r2SCAN+rVV10 run on monoclinic WSSe in Cm, 2D sheet, thickness 1 layer finished: ionization potential = 5.56 eV
HSE06@PBE run on GeBiSbTe4, neutral Te vacancy (next to 3 Bi) in a sheet, 28-site supercell (remark: doubtful) finished: ionization potential = 4.88 eV
PBE run on BiSbSeTe2, neutral Te vacancy (next to 2 Bi and 1 Sb) in a sheet, 20-atom cell (remark: doubtful) finished: ionization potential = 4.76 eV
WC run on rhombohedral indium copper oxide InCu3O2 in R-3m, (0001) surface, 6.5 Å thick film finished: ionization potential = 4.78 eV